Simulation summary

r2SCAN with HSE06 band edges gives Naᵢ in cuprite (cuprous oxide) (remark: a lower state may be missing; spin-orbit coupling matters here, and is left out; the carriers probably lie mostly on the host's atoms) a transition level above valence band (+1/0) of 1.47 eV and a transition level below conduction band (+1/0) of 0.56 eV. r2SCAN+rVV10 predicts that a cubic ZrO₂ (111) slab model (space group P-43m, 5 cation layers, no substrate) (at +3% biaxial strain, bare, held to its symmetry) (remark: not checked against measurements; keeps its phase only while its symmetry is held) has a mean bond length in cation layer 1 (counted from the polarization's positive face) of 2.188 Å, a mean bond length in cation layer 2 (counted from the polarization's positive face) of 2.181 Å, a mean bond length in cation layer 3 (counted from the polarization's positive face) of 2.189 Å, a mean bond length in cation layer 4 (counted from the polarization's positive face) of 2.184 Å and a mean bond length in cation layer 5 (counted from the polarization's positive face) of 2.178 Å. r2SCAN ΔSCF on r2SCAN+rVV10 geometries predicts that a C atom (in a molecule with no bond to the surface; bonded to 3 H and C) of intact adsorbed BuNH2 on amorphous SiO₂ with 4.1 OH groups/nm² (adsorption density 0.69 nm⁻²) (remark: its lab check passed, but had no case like this; one small patch, and a learned potential made the glass; the surface is metastable, as it has a lower form) has a core-level C 1s binding energy (from the vacuum level of the adsorbate-free surface, calibrated to one measured line) of 289.48 eV. HSE06 ΔSCF on r2SCAN+rVV10 geometries gives a surface Hf atom (bonded to 6 O, and to I of the adsorbate; 1.6 Å below the adsorbate-free surface's top heavy atom) beside intact adsorbed EtI on HfO₂(-111) (monoclinic, hydroxylated, 2.3 terminal OH nm⁻² + 2.3 bridging OH nm⁻²) (adsorption density 0.76 nm⁻²) (remark: its lab check passed, but had no case like this; less sure for a transition metal in a compound) a core-level Hf 4f7/2 binding-energy shift (relative to the substrate's own line) of 0.25 eV. r2SCAN+rVV10 predicts that a shorted capacitor of polar (Pca21) Hf0.5Zr0.5O2 (001) between Ir(110) electrodes (8 cation planes thick, ordered alloy, fcc Ir strained to fit the film, abrupt single-domain model, polarization counted from cubic fluorite, polarized from bottom to top, with one O moved from the film's outermost layer into the electrode at the top interface, one per 79 Å², neutral cell, planes counted from the interface that the polarization points away from) (remark: not checked against measurements; an electrode reconstructed; the defect is spread over several sites) has an out-of-plane polar cation-anion offset in cation plane 2 of 0.30 Å, an out-of-plane polar cation-anion offset in cation plane 3 of 0.31 Å, an out-of-plane polar cation-anion offset in cation plane 4 of 0.31 Å, an out-of-plane polar cation-anion offset in cation plane 5 of 0.31 Å, an out-of-plane polar cation-anion offset in cation plane 6 of 0.32 Å and an out-of-plane polar cation-anion offset in cation plane 7 of 0.33 Å. RPBE//rev-vdW-DF2 predicts that decomposition of adsorbed CH₃NH₂ to adsorbed CH₃ and adsorbed NH₂ on the Rh(111) surface has an activation barrier from the adsorbed reactant of 2.19 eV and an energy of the transition state relative to the gas-phase reactant of 1.60 eV. HSE06 on r2SCAN geometries gives an O atom (bonded to 1 In and 2 Zn; 2.58 Å from the defect) at interstitial H (charge -1; as H on metal; nearest metals Ga at 1.6 Å, Zn at 2.0 Å, Zn at 2.4 Å, Ga at 3.1 Å and Zn at 3.1 Å) in amorphous InGaZnO₄ cooled from the melt at 3 K/ps (remark: such values missed their lab check; a learned potential made the glass; usually not the lowest form at this charge) a quadrupole coupling C_Q of ¹⁷O of 3.03 MHz. rev-vdW-DF2 gives CHCHCHCHCHC on CsCl-structured RuSi(110), mixed Ru/Si termination a shortest bond from adsorbate C to surface Si of 1.80 Å, a shortest bond from adsorbate C to surface Ru of 2.09 Å, a shortest bond from adsorbate H to surface Ru of 1.94 Å, a longest C-C bond length within the adsorbate of 1.48 Å and a C-H bond length within the adsorbate of 1.16 Å. ωB97M-V/C-PCM//B3LYP-D4 gives F⁻ attack on the germanium model cluster GeHF₂-GeH₃ with Ge–Ge bond rupture in aqueous solution (microsolvated by 3 extra waters, 1 mol/L etchant, associative route) (remark: this method missed its lab check) a Gibbs energy of the fourth transition state relative to the separated reactants (H transfer, 25 °C) of 93.9 kJ/mol and a Gibbs energy of the product complex relative to the separated reactants (25 °C) of -23.8 kJ/mol. r2SCAN+rVV10 gives the reaction Cl(g) + H* → HCl(g) (abstraction by a radical) at a surface Si atom on H-covered Si(110) (cell cross-section 1.25 nm² parallel to the surface) a zero-point correction to the reaction energy (from the separated reactants to the separated products) of -0.03 eV. rev-vdW-DF2 gives the decomposition of SiHCH₃* to CH₃* + SiH* on the Si-terminated (10-11) facet of hexagonal-phase MoSi₂ (remark: not checked against measurements) a reaction energy (each species adsorbed separately) of -0.22 eV. RPBE//rev-vdW-DF2 gives the reaction SiH₃SiH₂* → SiH₃* + SiH₂* on Si-terminated PtSi(011) (axes b < a < c) an activation barrier from the adsorbed reactant of 0.89 eV.